PBE gives Al8CuRh2Ti [Cmmm, orthorhombic] a formation energy from the elements of -0.36 eV atom⁻¹.